Compound; Space group; System; Functional; Result
Sc2Se2S; C2/m, No. 12; -; r2SCAN; "mean on-site interatomic force constant (IFC) for Sc 122 N/m; mean on-site interatomic force constant (IFC) for Se 108 N/m; mean on-site interatomic force constant (IFC) for S 114 N/m"
double perovskite NaLaFeWO6; -; -; r²SCAN+U and HSE06; "frequency of the strongest IR mode 341 1/cm; infrared intensity IIR of the strongest IR-active phonon 1197 km/mol; total infrared absorption intensity 9981 km/mol; maximum polar LO phonon wavenumber 892 1/cm"
intermetallic TmBi; Fm-3m, No. 225; -; r2SCAN; energy of the highest-frequency phonon mode 17 meV
ZnAl2O4 spinel; Fd-3m, No. 227; at 600 K; r2SCAN; "lattice component of thermal conductivity (κl) 13 W/(m·K); lattice thermal conductivity κ_pure of isotopically pure material 13 W/(m·K); phonon thermal conductivity κph in grains of size 100 nm 8.8 W/(m·K); lattice thermal diffusivity 3.2 mm²/s; isochoric heat capacity per unit volume 3.94 MJ/(m³ K); Cv-weighted anharmonic phonon linewidth as % of frequency 2.0"